DFT results

According to r2SCAN (Freysoldt), the S dopant in Al₄₈N₄₈ under an applied strain of −2% has a depth of the thermodynamic transition level ε(+/−) of 0.307 eV and a U value of the defect of 0.654 eV.

According to r²SCAN, LaRh [Cmcm] has an average volume per atom of 23.6 Å³ per atom.

At the r2SCAN+rVV10 level, the (001) surface of PbVO3Cl [Pnma] shows an ionization potential (semilocal DFT) of 7.70 eV and an electron affinity at the semilocal level of 5.41 eV.

According to r2SCAN+rVV10, a (112)-oriented tetragonal LaNiSi surface [I4₁md, No. 109] (non-spin-polarized) has a surface formation energy of 1.30 J/m^2.